DFT results

[r²SCAN] an O vacancy in a stack of amorphous HfO2 between TiN(001) electrodes with 5.2 more O per nm², 4.2 Å from the electrode's outer plane at interface 1, in the amorphous HfO2, at a site bonded to 4 Hf, 8.6×10¹³ per cm² (remark: one site in one model): defect-to-electrode electron transfer (Bader charge analysis) = 0.72, minimum Hf-Hf distance across the vacant site = 3.36 angstrom